Calculated properties

amorphous mixed oxide of indium, gallium and zinc in the atomic proportions 2:1:3, O atom (bonded to 2 In and 2 Zn; 3.39 Å from the defect) at interstitial H (charge -1; as H on metal; nearest metals Zn at 1.7 Å, In at 2.0 Å, Zn at 3.0 Å, In at 3.0 Å and Zn at 3.5 Å) / r2SCAN (remark: not checked against measurements; a learned potential made the glass; usually not the lowest form at this charge; without the cell's charged background, about 0.2 eV higher per unit of positive charge; with the core hole its sign may differ) / initial-state O 1s core-level binding energy shift relative to the O average in the defect-free film -0.06 eV / O 1s binding energy shift in the initial-state approximation, relative to the same atom without the defect -0.02 eV
hydrogen interstitial (H_i) in amorphous InGaZnO<sub>4</sub>, 168-atom sample no. 4 / r2SCAN (remark: a learned potential made the glass; not checked against measurements) / site-averaged energy over all O sites above the lowest-energy form found, q = +1 0.97 eV / SD of the energy over all O sites, q = +1 0.36 eV
P42/nmc tetragonal Hf<sub>0.5</sub>Zr<sub>0.5</sub>O<sub>2</sub>, Fe on 12.5% of cation sites, compensating O vacancies on 3.12% of O sites, stress-free, one quasi-random Hf14Zr14Fe4O62 cell / HSE06 (remark: not checked against measurements; the tetragonal cell is distorted, and is tetragonal only on average) / theoretical band-gap energy (counting any defect levels) 3.71 eV
gas-phase dissociative electron attachment e⁻ + AsH2(NHMe) → AsH(NHMe) + H⁻ / CCSD(T)//ωB97X-D3(BJ) (remark: not checked against measurements) / thermochemical threshold E<sub>th</sub>(0 K) 2.19 eV